At the r2SCAN level, Na₄Ga₃Ge₃O₁₂Br [P4̄3n] (remark: without LO-TO splitting) shows a highest zone-center phonon of 882 cm-1.

At the r2SCAN level, Ba₅(BO₃)₃Br [C222₁] (remark: without LO-TO splitting) shows a highest zone-center phonon of 1270 cm-1.

At the r2SCAN+rVV10 level, AgPF₆ [R3̄m] (remark: has imaginary modes; without LO-TO splitting) shows a highest zone-center phonon of 792 cm-1.

At the r2SCAN+rVV10 level, CsScGeS₃ [P2₁/m] (remark: without LO-TO splitting) shows a highest zone-center phonon of 360 cm-1.

According to r2SCAN, RbCuF3 [I4/mcm] (remark: without LO-TO splitting) has a highest zone-center phonon of 488 cm-1.

According to r2SCAN+rVV10, α-Hg₃S₂Cl₂ (remark: without LO-TO splitting) has a highest zone-center phonon of 312 cm-1.

According to r2SCAN+rVV10, InCl₂ [Pnna] (remark: without LO-TO splitting) has a highest zone-center phonon of 334 cm-1.

At the r2SCAN level, rhombohedral Ca3SiO5 [R3m] (remark: without LO-TO splitting) shows a highest zone-center phonon of 1037 cm-1.

At the r2SCAN level, LaBeH₅ [Imm2] (remark: has imaginary modes; without LO-TO splitting) shows a highest zone-center phonon of 1513 cm-1.

According to r2SCAN+U, FeP₃O₁₁ [C2/c] (remark: without LO-TO splitting) has a highest zone-center phonon of 1355 cm-1.

According to r2SCAN+rVV10, Cd₃TeS₂ [Fdd2] (remark: without LO-TO splitting) has a highest zone-center phonon of 291 cm-1.

At the r2SCAN+U level, CuMnP2O7 [C2] (remark: without LO-TO splitting) shows a highest zone-center phonon of 1123 cm-1.

At the r2SCAN level, Rb₂LiPO₄ [Cmc2₁] (remark: without LO-TO splitting) shows a highest zone-center phonon of 1067 cm-1.

According to r2SCAN, Ti₃SnO₈ [P2] (remark: without LO-TO splitting) has a highest zone-center phonon of 804 cm-1.

According to r2SCAN, ordered Ba₀.₅Sr₀.₅SO₄ [P3̄m1] (remark: has imaginary modes; without LO-TO splitting) has a highest zone-center phonon of 1189 cm-1.

At the r2SCAN level, PdInTaO₆ [P4₂nm] (remark: without LO-TO splitting) shows a highest zone-center phonon of 802 cm-1.